V_N near the interface of coherently strained Al<sub>0.5</sub>Ga<sub>0.5</sub>N on GaN(0001), 1.0 Å into the Al0.5Ga0.5N from interface 1, the Ga face, (0001), of GaN against Al0.5Ga0.5N, total charge +2, reaction: H in the N vacancy → the vacancy + H on a nearby anion; HSE06 (remark: one path at one site in one model; not checked against measurements); forward barrier 2.35 eV
Ga dangling bond back-bonded to three N atoms near the interface of SiO<sub>2</sub> on the polar faces of GaN, 0.7 Å into the GaN from interface 1, the Ga face, (0001), of GaN against SiO2, total charge 0, reaction: Ga• + NH3 → Ga-NH2 + H; HISS (remark: one path at one site in one model; the dangling bond's spin starts on another atom; the released atom ends up bonded, not free; only one step of a longer route, starting from an intermediate; not checked against measurements); forward barrier 1.52 eV; reverse barrier 0.36 eV; reaction energy (final less initial state) 1.16 eV
intact Al-O bond near the interface of a-Al<sub>2</sub>O<sub>3</sub> on SnO(001), 0.4 Å into the amorphous Al2O3 from interface 1, total charge 0, reaction: Al-O + HF → Al-F + H-O; HSE06+D3(BJ) (remark: one path at one site in one model; the bonds that change differ from those named; an end point may not be fully relaxed; may include a change elsewhere in the stack; more than one step, with one saddle converged; the path dips below its start; HSE06 and r2SCAN have different tops; not checked against measurements); forward barrier 0.11 eV
V_O defect in the interface region of a-La<sub>2</sub>O<sub>3</sub> on a-SiO<sub>2</sub>, 0.3 Å into the amorphous SiO2 from interface 1, total charge +2, reaction: H in the O vacancy + H on a nearby anion → the vacancy + H2; r2SCAN (remark: one path at one site in one model; a doubtful saddle; no saddle lies above both ends; the reactants have a lower arrangement; not checked against measurements); forward barrier 1.78 eV
near-interface Al-O bond in amorphous Al<sub>2</sub>O<sub>3</sub> on 1L WSe<sub>2</sub>, 1.8 Å into the amorphous Al2O3 from interface 1, total charge 0, reaction: among the atoms of Al-O + H2, a step that breaks Al-O and H-H and forms Al-H, Al-O and O-H; HISS (remark: one path at one site in one model; a more direct path may be much lower; an end point may not be fully relaxed; not checked against measurements); forward barrier 1.36 eV
a C dangling bond (backed by three Si, a C adatom over a second-layer C) near the interface of nitrided SiO2 on the polar faces of 4H-SiC, 0.5 Å into the amorphous SiO2 from interface 1, the Si face, (0001), of 4H-SiC against nitrided SiO2, total charge +1, reaction: C-H → bare C + H in a nearby bond; r2SCAN (remark: one path at one site in one model; a route with other bond changes is lower; the bonds that change differ from those named; an end point may not be fully relaxed; more than one step, with one saddle converged; the same calculation in HSE06 missed its lab check); forward barrier 2.53 eV
an O vacancy near the interface of amorphous HfO2 on amorphous SiO2 (model 2), 2.6 Å into the amorphous HfO2 from interface 1, total charge 0, reaction: the O vacancy + H2 → 2 H on its cations; HISS (remark: one path at one site in one model; not checked against measurements); forward barrier 0.66 eV
O vacancy near the interface of amorphous SiO<sub>2</sub> on monolayer MoS<sub>2</sub>, 3.2 Å into the amorphous SiO2 from interface 1, total charge 0, reaction: Si-Si + H2O → Si-OH + H-Si; r²SCAN+rVV10 (remark: one path at one site in one model; an end point may not be fully relaxed; may include a change elsewhere in the stack; the reactants have a lower arrangement; not checked against measurements); forward barrier 1.04 eV; reaction energy (final less initial state) -1.41 eV
oxygen vacancy near the Si<sub>4</sub>O<sub>5</sub>N<sub>2</sub>/Si(001) interface, 4.7 Å into the amorphous Si4O5N2 from interface 1, total charge 0, reaction: among the atoms of Si-Si + HF, a step that breaks F-H and forms Si-H and Si-F; r2SCAN (remark: one path at one site in one model; a more direct path may be much lower; the start is hardly a minimum; may include a change elsewhere in the stack; the reactants have a lower arrangement; not checked against measurements); forward barrier 0.00 eV
near-interface As dangling bond back-bonded to one Al, one Ga and one In in Al<sub>2</sub>O<sub>3</sub>/As-terminated In<sub>0.5</sub>Ga<sub>0.5</sub>As(001), 1.1 Å into the In0.5Ga0.5As from interface 1, the upper As-terminated (001) face of In0.5Ga0.5As against Al2O3, total charge 0, reaction: As-H + H′2 → As-H′ + HH′; RPBE (remark: one path at one site in one model; an end point may not be fully relaxed; more than one step, with one saddle converged; not checked against measurements); forward barrier 0.57 eV
a Si dangling bond (backed by one Ge, one O and one Si) near the interface of HfO2/SiO2 on Si0.5Ge0.5(001) strained to Si, 0.4 Å into the Si0.5Ge0.5 from interface 4, the lower (001) face of Si0.5Ge0.5 against SiO2, total charge 0, reaction: Si• + H2O → Si-OH + H; RPBE (remark: one path at one site in one model; the released atom ends up bonded, not free; more than one step, with one saddle converged; not checked against measurements); forward barrier 1.22 eV; reverse barrier 1.33 eV
SiO<sub>2</sub> on Si<sub>0.5</sub>Ge<sub>0.5</sub>(001) strained to the silicon lattice, Si dangling bond (backed by two Si and one Ge, a centre of the Pb family) near the interface, 0.9 Å into the Si0.5Ge0.5 from interface 1, total charge 0, reaction: Si-H + H′2 → Si-H′ + HH′; r2SCAN (remark: one path at one site in one model; the same calculation in HSE06 missed its lab check); forward barrier 2.48 eV